Computed values

| crystal | symmetry | case | functional | remark | formation energy before geometry optimization [eV] | ΔM_tot [μB] |
|---|---|---|---|---|---|---|
| Ga7BN8 | Cm | neutral N vacancy, site 4b at 0.08 0.28 0.53, N-rich | r²SCAN | - | 4.56 | 1 |
| GeNb3O6 | P63/mcm | neutral Nb vacancy (VNb), 2a position, fractional coordinates 0, 0, 0.25, niobium-rich environment | r²SCAN | Another defect let the crystal relax to a form that is 14 meV per atom lower, so the crystal is unstable at 0 K | 6.04 | 0.0 |